Computed values

Si2WZr2 [P4/mbm, tetragonal], (100)-oriented surface, 13.3 Å thick film by DFT-PBEsol => vacuum work function 3.96 eV
Pd2Ti, (001) film, around 9 angstroms thick, outermost palladium swapped out for cobalt by DFT-PBEsol => vacuum work function 4.38 eV
AuCu3Pd [C2/c, monoclinic], (001)-oriented surface, 6.5 Å thick film by DFT-r2SCAN => vacuum work function 4.96 eV
Nb2O3 [C2/c, monoclinic], (100)-oriented surface, 8.2 Å thick film by DFT-PBEsol => vacuum work function 4.08 eV
Zr4Ag [I4/mmm], (001) surface, 10.6 Å film by HISS => vacuum work function 3.95 eV
NiRu4Zr5 [P4/mmm, tetragonal], (110)-oriented surface, 4.5 Å thick film by HSE12s => vacuum work function 3.91 eV
CuNi3 [P4/mmm, tetragonal], (110)-oriented surface, 5.2 Å thick film by vdW-DF-cx => vacuum work function 4.80 eV
BaInMgSr [F-43m, cubic], (110)-oriented surface, 5.8 Å thick film by DFT-r2SCAN => vacuum work function 2.57 eV
Cu4Pt7 [P-1, triclinic], (010)-oriented surface, 9.2 Å thick film by DFT-HSE06 => vacuum work function 5.05 eV
GaGeY [P3m1, trigonal], (11-20)-oriented surface, 4.1 Å thick film by DFT (LDA) => vacuum work function 4.40 eV
Mg2Sn5 [P4/mbm, tetragonal], (101)-oriented surface, 7.7 Å thick film by DFT (LDA) => vacuum work function 4.11 eV
AgTa8 [I4/mmm, tetragonal], (100)-oriented surface, 9.6 Å thick film by DFT-HSE06 => vacuum work function 3.88 eV
AlPd5Zn2 [I4/mmm, tetragonal], (100)-oriented surface, 4.0 Å thick film by DFT-PBEsol => vacuum work function 4.70 eV
LaAu4AgGa2 [R-3m], (11-20) surface, 8.9 Å film by DFT-HSE06 => vacuum work function 4.15 eV
GeNbTi [P4/nmm, tetragonal], (101)-oriented surface, 9.7 Å thick film by HISS => vacuum work function 3.08 eV
LaNi2ScSi2 [P-3m1, trigonal], (11-20)-oriented surface, 8.2 Å thick film by EV93 => vacuum work function 3.34 eV